Simulation summary

[HISS] Ti6Bi2N (space group P-3m1): calculated band gap = 0.00 eV
[HSEsol] KInAu2I4 (potassium indium gold iodide) (space group I222, no. 23): calculated band gap = 3.16 eV
[r2SCAN] intermetallic TaRh(101) (space group P4/mmm, no. 123), film thickness 13.7 Å: calculated band gap = 0.00 eV [expt.: bulk TaRh (phase not stated): band gap = 0 eV (a metal, no gap)]
[HSE06] Rb2Cu2ZrS4 (rubidium copper zirconium sulfide) (space group C2/m, no. 12), (010) surface plane, film thickness 3.8 Å: calculated band gap = 3.05 eV
[r2SCAN+rVV10] Ni5Zn2As (nickel zinc arsenide) (space group I4/mmm, no. 139), (100) surface plane, film thickness 7.2 Å: calculated band gap = 0.00 eV
[HISS] Hf4GaGeC2 (space group P-6m2, no. 187): calculated band gap = 0.00 eV
[HISS+SOC] HgZn4STe4 (space group R3m): calculated band gap = 0.65 eV
[LDA] LiInSi2O6 pyroxene: calculated band gap = 3.76 eV
[HSE06] Ca2Pd3, (110) film, about 9 Å thick, with Ba for the outermost Ca: calculated band gap = 0.00 eV
[HSE06+D3(BJ)] InGa5TeSe3S2 (space group Cm, no. 8): calculated band gap = 1.80 eV
[HSEsol] CdZnSi2As4 (space group I-4): calculated band gap = 1.79 eV
[MS-PBEl] AgAl (space group Fd-3m): calculated band gap = 0.00 eV
[HSE06] VRu, (110) film, about 13 Å thick, with Pt for the outermost Ru: calculated band gap = 0.00 eV
[PBEsol] CuAlTeS (space group P-4, no. 81): calculated band gap = 1.09 eV
[HSE06] Ba3ZnHgP4 (space group Cm): calculated band gap = 0.18 eV
[HSE06] MgCd7Si4 (magnesium cadmium silicide) (space group P-43m, no. 215): calculated band gap = 0.00 eV